[DD-r²SCAN] 4H-SiC in P63mc, B on C's site next to B on C's site, in its lowest form at each charge (remark: not checked against measurements): P_min (q = -1, EF at VBM), lowest principal value of the elastic dipole tensor Pij (P > 0 for expansion) = 4.2 eV, middle principal elastic dipole moment at charge -1, Fermi level at VBM (sign convention: positive expands the crystal) = 17.5 eV, highest elastic dipole principal value for the defect with charge -1, Fermi level at the top of the valence band (expansion positive) = 21.3 eV
[DD-r²SCAN] C in Fd-3m, Ir on C's site, in its lowest form at each charge: lowest eigenvalue of the elastic dipole tensor in charge state 0 (positive for lattice expansion) = 37.2 eV, intermediate principal elastic dipole component, charge 0 (sign convention: positive = expansive) = 37.2 eV, P1 in the 0 charge state (elastic dipole principal values ordered P1 ≥ P2 ≥ P3, positive for dilatation of the crystal) = 48.0 eV
[HSE06] hafnium(IV) silicate in I4_1/amd, H interstitial defect, at the global minimum of its migration energy profile (remark: not checked against measurements): P_min (q = +1, EF at VBM), lowest principal value of the elastic dipole tensor Pij (P > 0 for expansion) = -0.5 eV, middle principal elastic dipole moment at charge +1, Fermi level at VBM (sign convention: positive expands the crystal) = 2.6 eV, highest elastic dipole principal value for the defect with charge +1, Fermi level at the top of the valence band (expansion positive) = 5.9 eV
[HSE06] wurtzite AlN in P63mc, B on Al's site next to a vacancy of Al, in its lowest form at each charge (remark: not checked against measurements): P_min (q = -2, EF at VBM), lowest principal value of the elastic dipole tensor Pij (P > 0 for expansion) = -20.0 eV, middle principal elastic dipole moment at charge -2, Fermi level at VBM (sign convention: positive expands the crystal) = 0.2 eV, highest elastic dipole principal value for the defect with charge -2, Fermi level at the top of the valence band (expansion positive) = 4.7 eV
[HSE06] sinoite (disilicon dinitride oxide), In interstitial defect, at the global minimum of its migration energy profile (remark: not checked against measurements): P_min (q = +1, EF at VBM), lowest principal value of the elastic dipole tensor Pij (P > 0 for expansion) = 7.5 eV, middle principal elastic dipole moment at charge +1, Fermi level at VBM (sign convention: positive expands the crystal) = 9.1 eV, highest elastic dipole principal value for the defect with charge +1, Fermi level at the top of the valence band (expansion positive) = 14.3 eV
[HSE06] sapphire (aluminium oxide), Y on the Al site, most stable configuration of each charge state (remark: the supercell may bias an open shell's anisotropy; not checked against measurements): P_min (q = +1, EF at VBM), lowest principal value of the elastic dipole tensor Pij (P > 0 for expansion) = 20.6 eV, middle principal elastic dipole moment at charge +1, Fermi level at VBM (sign convention: positive expands the crystal) = 22.0 eV, highest elastic dipole principal value for the defect with charge +1, Fermi level at the top of the valence band (expansion positive) = 26.1 eV
[HSE06] zinc-blende gallium monophosphide, O on the P site, most stable configuration of each charge state (remark: not checked against measurements): P_min (q = +1, EF at VBM), lowest principal value of the elastic dipole tensor Pij (P > 0 for expansion) = -8.7 eV, middle principal elastic dipole moment at charge +1, Fermi level at VBM (sign convention: positive expands the crystal) = -8.7 eV, highest elastic dipole principal value for the defect with charge +1, Fermi level at the top of the valence band (expansion positive) = 1.2 eV
[DD-r²SCAN] HfO2 in Pca21, vacancy of O, in its lowest form at each charge (remark: the supercell may bias an open shell's anisotropy; not checked against measurements): P_min (q = +1, EF at VBM), lowest principal value of the elastic dipole tensor Pij (P > 0 for expansion) = -4.4 eV, middle principal elastic dipole moment at charge +1, Fermi level at VBM (sign convention: positive expands the crystal) = -1.2 eV, highest elastic dipole principal value for the defect with charge +1, Fermi level at the top of the valence band (expansion positive) = 1.0 eV
[GGA-PBEsol] MnP-type nickel monosilicide, Ge–vacancy complex (Ge_{Ni}–V_{Ni}), at the global minimum of its migration energy profile (remark: a rival form or path lies close; not checked against measurements): lowest principal elastic dipole moment (positive sign: defect expands the lattice) = 1.2 eV, middle principal value of the elastic dipole tensor Pij (positive = expands the crystal) = 2.5 eV, largest principal value of the elastic dipole tensor (positive for lattice expansion) = 6.9 eV
[DD-r²SCAN] bixbyite In2O3 in Ia-3, C on O's site next to F on O's site, in its lowest form at each charge (remark: not checked against measurements): P_min (q = -1, EF at VBM), lowest principal value of the elastic dipole tensor Pij (P > 0 for expansion) = 10.5 eV, middle principal elastic dipole moment at charge -1, Fermi level at VBM (sign convention: positive expands the crystal) = 12.0 eV, highest elastic dipole principal value for the defect with charge -1, Fermi level at the top of the valence band (expansion positive) = 13.7 eV
[DD-r²SCAN] beta-trisilicon tetranitride, Al–vacancy complex (Al_{Si}–V_{N}), most stable configuration of each charge state (remark: not checked against measurements): P_min (q = +2, EF at VBM), lowest principal value of the elastic dipole tensor Pij (P > 0 for expansion) = 7.9 eV, middle principal elastic dipole moment at charge +2, Fermi level at VBM (sign convention: positive expands the crystal) = 16.5 eV, highest elastic dipole principal value for the defect with charge +2, Fermi level at the top of the valence band (expansion positive) = 22.0 eV
[RPBE] FeSi-type cobalt monosilicide, Li on the Co site (remark: not checked against measurements): lowest principal elastic dipole moment (positive sign: defect expands the lattice) = 1.9 eV, middle principal value of the elastic dipole tensor Pij (positive = expands the crystal) = 1.9 eV, largest principal value of the elastic dipole tensor (positive for lattice expansion) = 4.6 eV
[r²SCAN] CuAu-I ordered In0.5Ga0.5As, Ru on the Ga site, alloy with ordered site occupancies, energetically preferred defect structure taken separately for each charge (remark: not checked against measurements): lowest eigenvalue of the elastic dipole tensor in charge state 0 (positive for lattice expansion) = -4.0 eV, intermediate principal elastic dipole component, charge 0 (sign convention: positive = expansive) = -3.1 eV, P1 in the 0 charge state (elastic dipole principal values ordered P1 ≥ P2 ≥ P3, positive for dilatation of the crystal) = 2.3 eV
[GGA-PBEsol] cubic calcium difluoride, H interstitial defect, at the global minimum of its migration energy profile (remark: not checked against measurements): P_min (q = +1, EF at VBM), lowest principal value of the elastic dipole tensor Pij (P > 0 for expansion) = 1.4 eV, middle principal elastic dipole moment at charge +1, Fermi level at VBM (sign convention: positive expands the crystal) = 2.2 eV, highest elastic dipole principal value for the defect with charge +1, Fermi level at the top of the valence band (expansion positive) = 7.6 eV
[r²SCAN] C54-titanium disilicide, In on the Si site (remark: not checked against measurements): lowest principal elastic dipole moment (positive sign: defect expands the lattice) = 8.5 eV, middle principal value of the elastic dipole tensor Pij (positive = expands the crystal) = 10.8 eV, largest principal value of the elastic dipole tensor (positive for lattice expansion) = 12.3 eV
[HSE06] zinc-blende gallium monoarsenide in F-43m, interstitial As, most stable configuration of each charge state: P_min (q = -1, EF at VBM), lowest principal value of the elastic dipole tensor Pij (P > 0 for expansion) = 8.4 eV, middle principal elastic dipole moment at charge -1, Fermi level at VBM (sign convention: positive expands the crystal) = 11.9 eV, highest elastic dipole principal value for the defect with charge -1, Fermi level at the top of the valence band (expansion positive) = 16.9 eV
[DD-r²SCAN] ordered Hf0.5Zr0.5O2 in Pc, F–F complex (F_{O}–F_{O}), alloy with ordered site occupancies, energetically preferred defect structure taken separately for each charge (remark: not checked against measurements): P_min (q = -2, EF at VBM), lowest principal value of the elastic dipole tensor Pij (P > 0 for expansion) = -4.1 eV, middle principal elastic dipole moment at charge -2, Fermi level at VBM (sign convention: positive expands the crystal) = 9.2 eV, highest elastic dipole principal value for the defect with charge -2, Fermi level at the top of the valence band (expansion positive) = 19.0 eV
[r²SCAN] alpha-quartz silicon(IV) oxide in P3_221, Hf interstitial defect, at the global minimum of its migration energy profile (remark: depends on the cell's size; a rival form or path lies close; not checked against measurements): P_min (q = +4, EF at VBM), lowest principal value of the elastic dipole tensor Pij (P > 0 for expansion) = -11.4 eV, middle principal elastic dipole moment at charge +4, Fermi level at VBM (sign convention: positive expands the crystal) = -2.6 eV, highest elastic dipole principal value for the defect with charge +4, Fermi level at the top of the valence band (expansion positive) = 0.6 eV
[r²SCAN] theta-copper dialuminide, Al monovacancy (remark: not checked against measurements): lowest principal elastic dipole moment (positive sign: defect expands the lattice) = -4.5 eV, middle principal value of the elastic dipole tensor Pij (positive = expands the crystal) = -3.6 eV, largest principal value of the elastic dipole tensor (positive for lattice expansion) = 0.0 eV
[r²SCAN] diamond cubic elemental silicon in Fd-3m, In–Li complex (In_{Si}–Li_{i}), most stable configuration of each charge state: lowest eigenvalue of the elastic dipole tensor in charge state 0 (positive for lattice expansion) = 9.4 eV, intermediate principal elastic dipole component, charge 0 (sign convention: positive = expansive) = 9.4 eV, P1 in the 0 charge state (elastic dipole principal values ordered P1 ≥ P2 ≥ P3, positive for dilatation of the crystal) = 11.8 eV
[r²SCAN] monoclinic zirconium oxide in P2_1/c, vacancy–H complex (V_{Zr}–H_{i}), most stable configuration of each charge state (remark: not checked against measurements): P_min (q = -3, EF at VBM), lowest principal value of the elastic dipole tensor Pij (P > 0 for expansion) = 1.8 eV, middle principal elastic dipole moment at charge -3, Fermi level at VBM (sign convention: positive expands the crystal) = 3.5 eV, highest elastic dipole principal value for the defect with charge -3, Fermi level at the top of the valence band (expansion positive) = 15.6 eV
[HSE06] indium gallium zinc oxide in P2/m, F–F complex (F_{O}–F_{i}), cation-ordered structure, lowest-energy configuration for each charge state (remark: not checked against measurements): lowest eigenvalue of the elastic dipole tensor in charge state 0 (positive for lattice expansion) = 7.5 eV, intermediate principal elastic dipole component, charge 0 (sign convention: positive = expansive) = 14.1 eV, P1 in the 0 charge state (elastic dipole principal values ordered P1 ≥ P2 ≥ P3, positive for dilatation of the crystal) = 17.4 eV
[DD-r²SCAN] alpha-quartz germanium oxide, F on the O site, most stable configuration of each charge state (remark: not checked against measurements): P_min (q = -1, EF at VBM), lowest principal value of the elastic dipole tensor Pij (P > 0 for expansion) = -4.1 eV, middle principal elastic dipole moment at charge -1, Fermi level at VBM (sign convention: positive expands the crystal) = -0.3 eV, highest elastic dipole principal value for the defect with charge -1, Fermi level at the top of the valence band (expansion positive) = 3.1 eV
[RPBE] fluorite-type nickel disilicide, P–vacancy complex (P_{Si}–V_{Si}), at the global minimum of its migration energy profile (remark: not checked against measurements): lowest principal elastic dipole moment (positive sign: defect expands the lattice) = -8.4 eV, middle principal value of the elastic dipole tensor Pij (positive = expands the crystal) = -8.0 eV, largest principal value of the elastic dipole tensor (positive for lattice expansion) = -6.4 eV
[GGA-PBEsol] WC-type tantalum(III) nitride, Re on the Ta site (remark: not checked against measurements): lowest principal elastic dipole moment (positive sign: defect expands the lattice) = -7.0 eV, middle principal value of the elastic dipole tensor Pij (positive = expands the crystal) = -4.2 eV, largest principal value of the elastic dipole tensor (positive for lattice expansion) = -4.2 eV
[HSE06] wurtzite gallium mononitride in P6_3mc, As–B complex (As_{N}–B_{Ga}), most stable configuration of each charge state (remark: not checked against measurements): P_min (q = +2, EF at VBM), lowest principal value of the elastic dipole tensor Pij (P > 0 for expansion) = 2.2 eV, middle principal elastic dipole moment at charge +2, Fermi level at VBM (sign convention: positive expands the crystal) = 9.1 eV, highest elastic dipole principal value for the defect with charge +2, Fermi level at the top of the valence band (expansion positive) = 19.1 eV
[HSEsol] rock-salt magnesium monoxide, B–vacancy complex (B_{Mg}–V_{Mg}), most stable configuration of each charge state (remark: the supercell may bias an open shell's anisotropy; not checked against measurements): lowest eigenvalue of the elastic dipole tensor in charge state 0 (positive for lattice expansion) = -3.2 eV, intermediate principal elastic dipole component, charge 0 (sign convention: positive = expansive) = 0.0 eV, P1 in the 0 charge state (elastic dipole principal values ordered P1 ≥ P2 ≥ P3, positive for dilatation of the crystal) = 5.8 eV
[GGA-PBEsol] beta-Ga2O3 in C2/m, interstitial Pd, in the lowest form on its migration path (remark: a rival form or path lies close; not checked against measurements): P_min (q = +2, EF at VBM), lowest principal value of the elastic dipole tensor Pij (P > 0 for expansion) = 7.8 eV, middle principal elastic dipole moment at charge +2, Fermi level at VBM (sign convention: positive expands the crystal) = 18.6 eV, highest elastic dipole principal value for the defect with charge +2, Fermi level at the top of the valence band (expansion positive) = 24.9 eV
[HSE06] wurtzite zinc monoxide in P6_3mc, N–H complex (N_{O}–H_{i}), most stable configuration of each charge state (remark: not checked against measurements): lowest eigenvalue of the elastic dipole tensor in charge state 0 (positive for lattice expansion) = -0.3 eV, intermediate principal elastic dipole component, charge 0 (sign convention: positive = expansive) = 3.9 eV, P1 in the 0 charge state (elastic dipole principal values ordered P1 ≥ P2 ≥ P3, positive for dilatation of the crystal) = 4.4 eV
[r²SCAN] rutile SnO2 in P42/mnm, Ag on Sn's site, in its lowest form at each charge (remark: the supercell may bias an open shell's anisotropy; not checked against measurements): P_min (q = -1, EF at VBM), lowest principal value of the elastic dipole tensor Pij (P > 0 for expansion) = 4.0 eV, middle principal elastic dipole moment at charge -1, Fermi level at VBM (sign convention: positive expands the crystal) = 6.0 eV, highest elastic dipole principal value for the defect with charge -1, Fermi level at the top of the valence band (expansion positive) = 6.2 eV
[HSE06] cubic yttrium(III) oxide, F on the O site, most stable configuration of each charge state (remark: not checked against measurements): P_min (q = +1, EF at VBM), lowest principal value of the elastic dipole tensor Pij (P > 0 for expansion) = 0.2 eV, middle principal elastic dipole moment at charge +1, Fermi level at VBM (sign convention: positive expands the crystal) = 1.4 eV, highest elastic dipole principal value for the defect with charge +1, Fermi level at the top of the valence band (expansion positive) = 1.5 eV
[r²SCAN] fcc iridium, Cu-vacancy complex (Cu_{Ir}–V_{Ir}), at the global minimum of its migration energy profile (remark: a rival form or path lies close; the same calculation in PBEsol missed its lab check): lowest principal elastic dipole moment (positive sign: defect expands the lattice) = -17.1 eV, middle principal value of the elastic dipole tensor Pij (positive = expands the crystal) = -15.9 eV, largest principal value of the elastic dipole tensor (positive for lattice expansion) = -15.5 eV